DFT results

r2SCAN+D3(BJ) gives As_Se in HfSSe [P-6m2] (1 out of 8) a substitution energy of 2.1 eV.